Simulation summary

| Formula | Case | Method | Remark | Dissociation constant (pKa, 25 °C) |
|---|---|---|---|---|
| aqueous hydrolysis step [MoO3(C2H3O2)]⁻ + H2O → [MoO3(C2H3O2)(OH)]²⁻ + H⁺ | ligand, in any protonation state: acetate | r2SCAN-D4/SMD//B3LYP-D4 with no outer waters and a literature proton hydration energy | the same calculation in ωB97M-V/SMD missed its lab check; the method's mean absolute error on like measurements is 4.0 log units | 10.4 |
| the aqueous equilibrium [PtCl3(OH)(H2O)2] ⇌ [PtCl3(OH)2(H2O)]⁻ + H⁺ | - | DLPNO-CCSD(T)/CBS//B3LYP-D4 plus ωB97M-V/SMD solvation with no outer waters and a literature proton hydration energy | the same calculation in ωB97M-V/SMD missed its lab check; the method's mean absolute error on like measurements is 4.4 log units; a species may have a lower form | 1.5 |